Calculated properties

In6Ga4As5P3Sb2 in Cm by DFT (PBEsol) → calculated band gap 0.00 eV
Ag2AlBO4 in I-4, (100) surface, 9.6 Å film by DFT (PBEsol) → calculated band gap 0.87 eV
Rh8FeCo in Cmmm by DFT (r2SCAN) → calculated band gap 0.00 eV
BaCaMg4Bi4 in Cmmm by revTPSS → calculated band gap 0.00 eV
(10-10)-oriented Sc2GeS surface in R-3m, 6.4 Å film by hybrid DFT (HSE06) → calculated band gap 0.00 eV
Sc2Cu4Ni2Ge in C2/m by OFR2 → calculated band gap 0.00 eV
barium hafnium sulfide in Cmcm by hybrid DFT (HSE06) → calculated band gap 1.21 eV
(10-10)-oriented LuPdAl surface in P-62m, 6.2 Å film by hybrid DFT (HSE06) → calculated band gap 0.00 eV
(1 0 1)-oriented Sr4Zn surface in I4/m, 7.5 Å film by DFT (PBEsol) → calculated band gap 0.00 eV
Y4ZnGa3 in Imm2 by DFT (PBEsol) → calculated band gap 0.00 eV
KCuTe, (11-20) surface slab, about 11 Å thick (on the ordered crystal's own axes), with Cs for the outermost K by vdW-DF-cx → calculated band gap 1.22 eV
In4Sn5 in C2/m by HSEsol → calculated band gap 0.00 eV
(0 1 0)-oriented Ga3Al2P4Sb surface in Cm, 5.9 Å film by hybrid DFT (HSE06) → calculated band gap 0.95 eV
(1 0 0)-oriented Na2MgSnSe4 surface in I-4, 6.9 Å film by HISS → calculated band gap 3.10 eV
SrBi2S6 in P-31m by hybrid DFT (HSE06) → calculated band gap 0.75 eV
CaPtAl4 in Cmcm, (110) surface, 8.1 Å film by HISS → calculated band gap 0.00 eV
(1 1 0)-oriented RbKBrI surface in P4/mmm, 3.5 Å film by HSE06+D3(BJ) → calculated band gap 4.94 eV
Ir3CuAl4 in P4/mmm, (110) surface, 10.5 Å film by hybrid DFT (HSE06) → calculated band gap 0.00 eV
(10-10)-oriented ScAu2Zn2Ga surface in P-3m1, 11.6 Å film by hybrid DFT (HSE06) → calculated band gap 0.00 eV
Sr2Au in Pnnm, (001) surface, 4.5 Å film by r2SCAN+SOC → calculated band gap 0.00 eV
BaCaSn in Pnma, (001) surface, 4.8 Å film by hybrid DFT (HSE06) → calculated band gap 0.72 eV
(1 1 0)-oriented Heusler ScPt2In surface, 11.5 Å film by DFT (PBEsol) → calculated band gap 0.00 eV
Cu4Zn2SnGeSeS3Te4 in Cm by DFT (PBEsol) → calculated band gap 0.00 eV
Lu3Ni2PdPb3 in P-62m by DFT (r2SCAN) → calculated band gap 0.00 eV